According to rev-vdW-DF2, the reaction 2 Co(iPr-amd)2(g) + 9 Al(CH3)3(g) + 3/2 H2(g) → Co2Al9(s) + 10 CH3CHCH2(g) + 8 HCN(g) + 21 CH4(g) (iPr-amd: N,N'-diisopropylacetamidinate) (remark: this method missed its lab check, putting depositions too far uphill) has an electronic energy change of the reaction, ΔE of 1.71 eV, a Δ_rG at 200 °C, p_i = 1 bar for every gas of -15.89 eV, a Δ_rG at 300 °C, p_i = 1 bar for every gas of -19.30 eV and a Δ_rG at 400 °C, p_i = 1 bar for every gas of -22.64 eV. According to optB88-vdW//rev-vdW-DF2, the reaction Rh(acac)(cod)(g) + 23/4 HCHO(g) → Rh(s) + 27/4 CH2CO(g) + CO(g) + 17/4 CH4(g) (acac: acetylacetonate, cod: 1,5-cyclooctadiene) (remark: this method missed its lab check, putting depositions too far uphill) has an electronic energy change of the reaction, ΔE of 1.80 eV, a Δ_rG at 200 °C, p_i = 1 bar for every gas of -3.10 eV, a Δ_rG at 300 °C, p_i = 1 bar for every gas of -4.01 eV and a Δ_rG at 400 °C, p_i = 1 bar for every gas of -4.91 eV. At the r2SCAN+rVV10//rev-vdW-DF2 level, the net deposition reaction Ni(PF3)4 (g) + 2 SiH3CH3 (g) -> NiSi2 (s) + 4 PF3 (g) + 2 H2 (g) + 2 CH4 (g) (remark: this method missed its lab check, putting depositions too far uphill) shows an electronic energy change of the reaction, ΔE of 0.70 eV, a Δ_rG at 200 °C, p_i = 1 bar for every gas of -2.66 eV, a Δ_rG at 300 °C, p_i = 1 bar for every gas of -3.31 eV and a Δ_rG at 400 °C, p_i = 1 bar for every gas of -3.95 eV. At the RPBE//rev-vdW-DF2 level, the reaction Al(CH3)3(g) + 1/3 [CuCl]3(g) → Cu(s) + Al(CH3)2Cl(g) + CH3(g) (remark: this method missed its lab check, putting depositions too far uphill) shows an electronic energy change of the reaction, ΔE of 0.51 eV, a Δ_rG at 200 °C, p_i = 1 bar for every gas of 0.02 eV, a Δ_rG at 300 °C, p_i = 1 bar for every gas of -0.06 eV and a Δ_rG at 400 °C, p_i = 1 bar for every gas of -0.15 eV.